GGA-PBEsol run on cesium strontium cadmium chloride (Cs2SrCdCl6) (Fm-3m, No. 225), neutral Sr vacancy (VSr), 40-atom supercell, elemental reference states finished: ΔEf = 9.26 eV
PET-OMat-S (machine-learned potential) run on barium gold tin antimonide (BaAu2SnSb) (I-4m2, No. 119), neutral Sn vacancy (VSn), 25-atom supercell, elemental reference states finished: ΔEf = 0.58 eV
r²SCAN run on intermetallic Au7Ag2In2 (C2/m, No. 12), neutral Ag on the Au site (AgAu) (10-fold site), 33-atom supercell, elemental reference states finished: ΔEf = 0.26 eV
r2SCAN+rVV10 run on nickel niobium sulfide (NiNb2S6) (C2/m, No. 12), neutral S vacancy (VS) (next to 2 Nb and 1 Ni), 27-atom supercell, elemental reference states finished: ΔEf = 2.54 eV
r²SCAN run on intermetallic MnIr3 (Pm-3m, No. 221), neutral Ir vacancy (VIr), supercell of 32 atoms, under iridium-rich conditions finished: ΔEf = 2.04 eV
r²SCAN run on GaAl4Se7 (Pmn21), neutral Al vacancy (site 1 of 2), 24-atom cell, from the pure elements finished: ΔEf = 3.12 eV
GGA-PBEsol run on intermetallic RuPtNiAl3 (P4mm, No. 99), neutral Pt vacancy (VPt), 24-atom supercell, elemental reference states finished: ΔEf = 2.05 eV
r2SCAN+D3(BJ) run on intermetallic YSc4 (C2/m, No. 12), neutral Y on the Sc site (YSc), supercell of 30 atoms, under yttrium-rich conditions finished: ΔEf = 0.17 eV
HSE run on strontium silver telluride (SrAg2Te2) (P-3m1, No. 164), neutral Ag vacancy (VAg), 45-atom supercell, elemental reference states (remark: doubtful: it includes the strain energy of another functional's geometry) finished: ΔEf = 0.88 eV
r2SCAN+D3(BJ)-ATM run on intermetallic Ti2VMo5 (I4/mmm, No. 139), neutral vanadium vacancy (Vac_V), 32-atom supercell, elemental reference states finished: ΔEf = 3.67 eV
HSE run on ScCu9In2 (C2/m), neutral In vacancy, 36-atom cell, from the pure elements (remark: doubtful: it includes the strain energy of another functional's geometry) finished: ΔEf = 1.25 eV
r2SCAN+rVV10 run on LaScNi10 (Pmmm), neutral Ni vacancy (site 2 of 5), 24-atom cell, from the pure elements (remark: doubtful: it includes the strain energy of another functional's geometry) finished: ΔEf = 1.65 eV
GGA-PBEsol run on Si6CGe5 (C222), neutral Si vacancy (next to 4 Ge), 24-atom cell, from the pure elements (remark: doubtful) finished: ΔEf = 2.03 eV
LDA run on WMoS3Te (R3m), neutral Te-on-Mo antisite, 54-atom cell, from the pure elements (remark: doubtful: it includes the strain energy of another functional's geometry) finished: ΔEf = 5.04 eV
GGA-PBEsol run on yttrium gold aluminum silicide (Y3AuAl3Si2) (P31m, No. 157), neutral Si vacancy (VSi), 27-atom supercell, elemental reference states finished: ΔEf = 2.02 eV
r²SCAN run on AgGeAsO5 (C2/c, No. 15), neutral O vacancy (VO) (site 2 of 3), 32-atom supercell, elemental reference states finished: ΔEf = 2.10 eV